At the r2SCAN level, the gadolinium zirconium antimonide GdZrSb (space group I4/mmm) shows an atomic volume of 26 Å³/atom.

At the r2SCAN level, the magnesium palladium oxide MgPd4O8 (space group R-3m) ([11-20], [1-100] shear strain component = +1.2%) shows an E_strain of -13.31 meV per atom and a shearing stress of -4.104 GPa.

At the revM06 level, Li2HgGeS3Se (space group Cm) shows a theoretical bandgap of 4.1 eV.

At the PBEsol level, intermetallic W3VMn8 (space group P3m1) (-1.2% isotropic strain within the (0001) plane) shows an atomic volume of 12 Å³/atom.

At the PET-OMat-S (machine-learned potential) level, Co2Rh3Al3 (space group P4/mmm) (remark: without LO-TO splitting) shows a highest optical phonon frequency at Γ of 350 cm⁻¹.

At the SevenNet-0 (machine-learned potential) level, TlBiSTe (space group R3m) shows a Hill shear modulus of 11.06 GPa, a Hill Young's modulus EH of 29.25 GPa, a C11 of 48.28 GPa, a C12 of 20.82 GPa, a C13 of 20.69 GPa and a C33 of 31.56 GPa.

According to PET-OMat-S+D3(BJ) (machine-learned potential), BiSbSeTe2 (space group R3m) has a lowest ω_opt(Γ) (< 0 if imaginary) of 19.19 cm⁻¹.

According to vdW-DF-cx, MnIr2In4 (space group R-3m) (remark: not the ground state) has a magnetization M of 0.5 μB/atom.

At the GAM level, In2Ga3P4Sb (space group Cm) (+2.4% strain applied along the [010] axis) shows an effective mass of electrons of 0.09 m_e.

At the PET-OMat-S (machine-learned potential) level, CdSnAsP (space group P1) shows a formation energy from the elements of -0.1 eV/atom.

At the r2SCAN level, intermetallic Ti4NbGa3 (space group I4/mmm) shows an a of 4.409 angstrom, a c-axis lattice parameter of 13.14 angstrom, a density of 6.417 g/cm³ and an average nearest-neighbor distance ⟨dNN⟩ of 2.710 angstrom.

At the M06-2X level, the zirconium platinum sulfide Zr2PtS6 (space group P-31m) (+1% isotropic strain within the (0001) plane) shows a theoretical direct band gap of 4.414 eV and a median ħω of optical transitions of 7.807 eV.

At the PBEsol level, the magnesium tungsten nitride Mg3WN4 (space group I-42m) shows a lowest ω_opt(Γ) (< 0 if imaginary) of 235.4 cm⁻¹.

According to HLE17, C14H8Se2 (space group P21/c) (remark: doubtful) has an orientationally averaged effective hole mass (harmonic average) of 3.573 m_e.

According to HSE03, Y5CoHg4 (space group P4/mmm) (at 0.5 GPa) has a density of states N(E) averaged over approximately EF ± 0.2 eV of 0.560 states/eV per atom, a spin polarisation in the vicinity of the Fermi level of 0.30 % and a maximum local spin moment of 1.800 Bohr magnetons.

At the PBEsol level, Cd3SnPb2As3Sb3 (space group Cm) shows a density of states N(E) averaged over approximately EF ± 0.4 eV of 0.175 states/eV per atom, a Hill shear modulus of 14.20 GPa, a Hill Young's modulus EH of 38.34 GPa, a Poisson's ratio (Voigt–Reuss–Hill average) of 0.350, a polycrystalline P-wave velocity of 3.111 km s⁻¹ and an aggregate shear-wave velocity VS of 1.493 km s⁻¹.